Calculated properties

When Al6MnSi2(10-10) surface in No. 189 (5.9-Å-thick slab) is calculated with optB86b-vdW, the net spin moment is 0.1 μB/atom.
We ran DFT-LDA on CrFeYSi2 in No. 119 and found that its net spin moment is 0.4 μB/atom.
We ran DFT (PBEsol) on Ni2Ca3O6 in No. 139 and found that its net spin moment is 0.2 μB/atom.
We ran r2SCAN+rVV10 on Ni4Pd3Pt(100) surface in No. 139 (5.7-Å-thick slab) and found that its net spin moment is 0.7 μB/atom.
When NiPt4Co3(100) surface in No. 139 (9.4-Å-thick slab) is calculated with EV93, the net spin moment is 1.1 μB/atom.
When the (110) surface of FeCoPt4Ni4 in P4mm (5.6 Å film) is calculated with DFT (PBEsol), the net spin moment is 0.9 μB/atom.
When NiCdF4(010) surface in No. 65 (10.4-Å-thick slab) is calculated with vdW-DF2, the net spin moment is 0.3 μB/atom.
When NiInO3(001) surface in No. 62 (10.2-Å-thick slab) is calculated with DFT-LDA, the net spin moment is 0.1 μB/atom.
We ran DFT (PBEsol) on the (001) surface of CoPdNi in C2/m (10.1 Å film) and found that its net spin moment is 1.0 μB/atom.
We ran DFT (PBEsol) on In4Rh5Mn(101) surface in No. 123 (9.3-Å-thick slab) and found that its net spin moment is 0.4 μB/atom.
We ran BEEF-vdW on normal spinel Ga2MnO4 (remark: not the ground state) and found that its net spin moment is 0.7 μB/atom.
When Hf2Cr2C3(001) surface in No. 12 (4.8-Å-thick slab) is calculated with hybrid DFT (HSE06), the net spin moment is 0.6 μB/atom.